First-principles data

When dreyerite (bismuth vanadium tetraoxide) (ε_[001] = +3%, uniaxial) is calculated with HSE06, the calculated E_gap is 3.68 eV.
We ran PET-OMat-S (machine-learned potential) on Ca1 Cu2 Pt3 (P6/mmm) and found that its VRH shear modulus G is 61.94 GPa, its Young's modulus (Voigt–Reuss–Hill average) is 161.0 GPa, its c11 is 222.4 GPa, its c12 is 97.86 GPa, its c13 is 79.95 GPa and its c33 is 246.1 GPa.
When ordered Cd0.25Zn0.75Se0.5S0.25Te0.25 (Cm) is calculated with r2SCAN, the formation energy from the elements is -0.75 eV/atom.
When Ir3 Nb1 (Pm-3m) is calculated with rVV10, the calculated E_gap is 0.00 eV.
We ran HSE06 on As4 Hg1 Sc4 Se1 (R3m) (ε_[11-20] = -3%, uniaxial) and found that its average volume per atom is 28.4 Å^3/atom.
When Ag2 Al2 Ba1 Mg1 (P-3m1) is calculated with r2SCAN, the mean density of states in a window of roughly ±0.2 eV centred on EF is 0.421 states/eV per atom.
We ran evGW@r2SCAN on ordered Sn0.5Si0.5O2 (Cmmm) and found that its calculated E_gap is 5.39 eV.
We ran mBEEF on Mg1 Sb2 Sr2 (Cmc2_1) and found that its average volume per atom is 34.5 Å^3/atom.
When Hf2 S5 Se1 Sn1 (P3m1) is calculated with HLE16, the calculated E_gap is 0.98 eV.
We ran PET-OMAD-S (machine-learned potential) on Ga3 Ir1 Rh2 Sc3 (P-62m) and found that its VRH shear modulus G is 37.73 GPa, its Young's modulus (Voigt–Reuss–Hill average) is 102.8 GPa, its c11 is 202.6 GPa, its c12 is 122.0 GPa, its c13 is 111.8 GPa and its c33 is 115.3 GPa.
We ran r2SCAN on Au3 Pt1 (Pmm2) and found that its mean density of states in a window of roughly ±0.2 eV centred on EF is 0.390 states/eV per atom, its Fermi-surface average of vF is 8.157 10⁵ m/s, its isotropically averaged Drude plasma energy is 6.733 eV and its ρ0λ averaged over transport directions is 9.907 10⁻¹⁶ Ω m².
When Mo5 Ti3 (C2) is calculated with PET-OMAD-S (machine-learned potential), the lowest ω_opt(Γ) (< 0 if imaginary) is 170.2 cm⁻¹.
We ran r2SCAN+D3(BJ) on In1 Sb1 Se1 Te2 (C2/m) and found that its lowest ω_opt(Γ) (< 0 if imaginary) is 39.39 cm⁻¹.
When Ga4N3As (P3m1) is calculated with HSE06, the average volume per atom is 13.8 Å^3/atom.
When Ca1 Ge1 In2 Si1 (C2/m) is calculated with PET-MAD-S 1.6 (machine-learned potential), the average volume per atom is 24.9 Å^3/atom.
We ran AM05 on Hf3N4 (C2/m) (remark: doubtful: it includes the strain energy of another functional's geometry) and found that its energy relative to the I-43d phase is -13.12 meV/atom.
When rhombohedral tungsten(IV) sulfide (external pressure of 2 GPa) is calculated with HSEsol, the calculated E_gap is 1.38 eV. Measurements on WS2 (3R, R3m) at ambient pressure find an optical gap of 2.07 eV.
When C2 Si1 Ta1 (R3m) is calculated with SevenNet-0 (machine-learned potential), the average volume per atom is 12.2 Å^3/atom.
When Al5 N4 P1 (I-4m2) is calculated with PET-OMat-S (machine-learned potential), the VRH shear modulus G is 83.42 GPa, the Young's modulus (Voigt–Reuss–Hill average) is 212.6 GPa, the c11 is 250.5 GPa, the c12 is 93.82 GPa, the c13 is 124.9 GPa and the c33 is 225.2 GPa.
When B1 Ga4 P5 (I-4m2) is calculated with r2SCAN, the hole effective mass mh* harmonically averaged over directions is 0.240 m0.
We ran HSE06 on Al1 Sm2 Zn1 (Cmmm) and found that its calculated E_gap is 0.00 eV.
When Pt1 Rh1 Ru1 V1 (Pmmm) is calculated with PBEsol, the VRH Poisson's ratio is 0.240, the longitudinal acoustic velocity (polycrystalline average) is 6.322 km s⁻¹, the transverse acoustic velocity vT in polycrystalline form is 3.699 km s⁻¹ and the elastic-constant Debye temperature TD is 512.2 K.
We ran PBEsol on zinc blende beryllium selenide (F-43m) and found that its direction-averaged lattice contribution to the thermal conductivity at 300 K is 110.6 W/m-K and its orientation-averaged phonon thermal conductivity at 300 K for isotopically pure material is 266.8 W/m-K.
When Ca2GeSe3 (P-3m1) is calculated with HSE06, the CBM effective mass is 0.26 m0.